Computed values

bare Ge(100) in the p(2×2) buckled-dimer reconstruction, surface Ge atom (bonded to H and 3 Ge; 0.5 Å below the adsorbate-free surface's top heavy atom; one of 2 alike) beside the adsorbed product of the step H2 → H* + H* (H2 dissociates at a bond to H), θ = 0.78 nm⁻² / PBEsol ΔSCF on r2SCAN+rVV10 geometries (remark: a 3p hole stands in for the 3d one; the product may have lower forms) / Ge 3d5/2 core-level binding energy (CLBE, from the surface's pre-adsorption vacuum level, aligned to one measured peak) 33.83 eV / E<sub>B</sub>(Ge 3d5/2) − E<sub>B</sub>(substrate Ge 3d5/2) 0.01 eV